Computed values

gas-phase dissociative electron attachment e⁻ + Ta(O)H(OiPr)2 → TaO(OiPr)2 + H⁻ by ωB97M-V//ωB97X-D3(BJ) (remark: not checked against measurements) → E_th (thermochemical, 0 K) 2.74 eV